First-principles data

1. unsupported 8-cation-layer (011) slab cleaved from ferroelectric o-HfO$_2$ (Pca21), polar axis ∥ c, double-sided HCl adsorption at 3 per 37 Å² per face: r2SCAN+rVV10 (remark: not checked against measurements; it may have no barrier to the lower form; only metastable) mean Bader charge of H2O bound to no cations (at the polarization's positive face) 0.05 e